DFT results

Within PBEsol on r2SCAN+rVV10 geometries, a substrate-free ZrO₂ film 6 cation layers thick, cut parallel to the (001) plane of the antipolar Pbca crystal (Al one cation layer below the outermost, 2 Al-for-Zr substitution and 1 missing O per 53 Å² cell, nothing adsorbed, axes of the 10.1 × 5.3 × 5.1 Å cell) (remark: not checked against measurements; includes a lasting rearrangement of the host) is found to have an E_sol(Al) w.r.t. α-Al₂O₃ and monoclinic ZrO₂ of 0.507 eV per Al and a doping-induced change in the vacuum level difference (dopant-side surface minus opposite surface) of 1.02 eV.